According to r2SCAN meta-GGA, T1-phase NaNbO3 (space group Cmcm) has a net moment of 0.0 μB per atom.

At the r2SCAN meta-GGA level, Ca4NiO6 (space group R-3c) shows a net moment of 0.0 μB per atom.

According to r²SCAN+rVV10, Ag2HgSnSe4 (space group I-42m, No. 121) has a net moment of 0.0 μB per atom.

At the HSE06 hybrid DFT level, lanthanum gallium garnet (space group Ia-3d, No. 230) shows a net moment of 0.0 μB per atom.